{"formula": "monoclinic K2Na3AuO4", "sg": "C2/m", "case": "point defect v(Na)^0 (site 1 of 2), 30 atoms per supercell, pure elements as reference", "xc": "PBEsol", "defect formation enthalpy ΔH_f [eV]": 2.93}
{"formula": "tetragonal IrAlO4", "sg": "I4_1md", "case": "point defect v(Ir)^0, 48 atoms per supercell, pure elements as reference", "xc": "PET-MAD-S 1.6 (machine-learned potential)", "defect formation enthalpy ΔH_f [eV]": 7.53}
{"formula": "FePd6Zn5", "sg": "C2/m", "case": "neutral He interstitial, 24-atom cell, from the pure elements", "xc": "PET-OMat-S (machine-learned potential)", "defect formation enthalpy ΔH_f [eV]": 4.28}
{"formula": "trigonal ordered CdSe0.5Te0.5", "sg": "P3m1", "case": "point defect Cd(Te)^0, 36 atoms per supercell, pure elements as reference", "xc": "HSE06", "remark": "doubtful: it includes the strain energy of another functional's geometry", "defect formation enthalpy ΔH_f [eV]": 3.36}